{"compound": "La9BiP6S2", "space_group": "R-3", "system": "element: P, hole: whole", "method": "r2SCAN, with a whole hole", "P K-edge E0 (first inflection, FCH) [eV]": 2141.7, "energy of the first absorption maximum at the phosphorus K edge in the full-core-hole (FCH) approximation [eV]": 2145.1, "P K-edge XANES first-peak cross section (full core hole) [Mb]": 0.191, "P K-edge XAS energy at maximum intensity, E_max (FCH) [eV]": 2145.1}